| compound | space group | case | method | remark | result |
|---|---|---|---|---|---|
| Pb4(CO3)Br6·H2O | P21/m | gap: HSE06, wavelength: 589, thickness: 500 | HSE06 (with r2SCAN's spin-orbit coupling added) | - | theoretical band gap with spin-orbit coupling 3.29 eV; theoretical excess of the least direct gap over the band gap with spin-orbit coupling 0.01 eV |
| Pm15AsSe8O48 | P1 | - | HSE | 4f levels left out | theoretical band gap with spin-orbit coupling 4.37 eV |
| Lu23LaSr12O48 | Cm | - | HSE | - | theoretical band gap with spin-orbit coupling 4.64 eV |
| Ba16Te7SeO40 | P-1 | - | r2SCANh | - | theoretical band gap with spin-orbit coupling 4.05 eV; density 6.36 g/cm³; energy above competing phases 74 meV/atom |
| Mg24GaAl15N32 | P1 | - | r2SCANh | - | theoretical band gap with spin-orbit coupling 4.11 eV; density 3.23 g/cm³; energy above competing phases 97 meV/atom |
| TaTi4Ca4NaSi5O25 | P1 | - | r2SCAN+U | - | theoretical band gap with spin-orbit coupling 3.52 eV |
| SnAl32Ge15S16 | P-4 | - | r2SCANh | - | theoretical band gap with spin-orbit coupling 1.79 eV; density 3.05 g/cm³; energy above competing phases 51 meV/atom |
| SnCd7Mg8Te4Se12 | P1 | - | HSEsol | - | theoretical band gap with spin-orbit coupling 1.44 eV; density 4.64 g/cm³; energy above competing phases 78 meV/atom |
| TaSb7F40 | P-1 | - | HSE | - | theoretical band gap with spin-orbit coupling 5.94 eV |
| CuAg7La8O16 | P-1 | - | r2SCANh | - | theoretical band gap with spin-orbit coupling 3.63 eV; density 5.92 g/cm³; energy above competing phases 22 meV/atom |
| Zn15MgAg8B8O32 | I-4 | - | r2SCANh | - | theoretical band gap with spin-orbit coupling 1.85 eV; density 6.20 g/cm³; energy above competing phases 49 meV/atom |
| Sc7Ag8LaBa16O32 | I4/mmm | - | HSE | - | theoretical band gap with spin-orbit coupling 3.08 eV |
| Zr16AlBi15O56 | R-3m | - | HSE | - | theoretical band gap with spin-orbit coupling 3.37 eV |
| Zn4Hg4Mg7PbS16 | I-4 | - | r2SCANh | - | theoretical band gap with spin-orbit coupling 1.39 eV; density 4.38 g/cm³; energy above competing phases 58 meV/atom |
| Mg7CdZn4O12 | P3m1 | - | r2SCANh | - | theoretical band gap with spin-orbit coupling 3.82 eV; density 5.24 g/cm³; energy above competing phases 67 meV/atom |
| Cu5AgY18Si6S42 | R3 | - | r2SCANh | - | theoretical band gap with spin-orbit coupling 2.68 eV; density 4.06 g/cm³; energy above competing phases 2 meV/atom |
| SrMg7Hg8O16 | C2/m | - | B3LYP | - | theoretical band gap with spin-orbit coupling 3.67 eV; density 7.52 g/cm³; energy above competing phases 38 meV/atom |
| Ag7La8NaO16 | P-1 | - | r2SCANh | - | theoretical band gap with spin-orbit coupling 3.94 eV; density 5.73 g/cm³; energy above competing phases 20 meV/atom |
| In4AuCu3Te8 | P1 | - | HSE | - | theoretical band gap with spin-orbit coupling 0.55 eV |
| Zn27O26Se | F-43m | - | HSE | - | theoretical band gap with spin-orbit coupling 1.84 eV; density 5.67 g/cm³; energy above competing phases 40 meV/atom |
| MgSn7S8C8N8F8 | Cm | - | HSE06+D3 | - | theoretical band gap with spin-orbit coupling 3.64 eV; density 3.25 g/cm³; energy above competing phases 328 meV/atom |
| Zn15CdBa8O24 | Fmm2 | - | r2SCANh | - | theoretical band gap with spin-orbit coupling 2.83 eV; density 6.66 g/cm³; energy above competing phases 30 meV/atom |
| Sr4Mg4Co3SnP8O32 | P1 | - | r2SCAN+U | - | theoretical band gap with spin-orbit coupling 2.42 eV |
| La12Sb3AsO28 | C2/m | - | r2SCANh | - | theoretical band gap with spin-orbit coupling 4.42 eV; density 6.55 g/cm³; energy above competing phases 25 meV/atom |
| Mo8Cu16O31S | P1 | - | r2SCANh | - | theoretical band gap with spin-orbit coupling 1.94 eV; density 4.73 g/cm³; energy above competing phases 62 meV/atom |
| AlGa15La16O48 | R-3 | - | HSE | - | theoretical band gap with spin-orbit coupling 5.62 eV; density 7.22 g/cm³; energy above competing phases 17 meV/atom |
| ZrSi26C27 | F-43m | - | r2SCANh | - | theoretical band gap with spin-orbit coupling 2.34 eV; density 3.36 g/cm³; energy above competing phases 68 meV/atom |
| Ca7SrGe16O40 | C2 | - | HSE | - | theoretical band gap with spin-orbit coupling 4.57 eV; density 4.89 g/cm³; energy above competing phases 7 meV/atom |
| PbCu16Zn7Si8S32 | Cm | - | r2SCANh | - | theoretical band gap with spin-orbit coupling 2.49 eV; density 4.16 g/cm³; energy above competing phases 14 meV/atom |
| ZnPt7S8O32 | P-1 | - | HSE | - | theoretical band gap with spin-orbit coupling 3.73 eV; density 5.05 g/cm³; energy above competing phases 27 meV/atom |
| Nb36CdSr5O96 | C2 | - | HSE | - | theoretical band gap with spin-orbit coupling 3.40 eV |
| Be8Cd8Sn16AsP31 | P1 | - | r2SCANh | - | theoretical band gap with spin-orbit coupling 1.63 eV; density 4.51 g/cm³; energy above competing phases 31 meV/atom |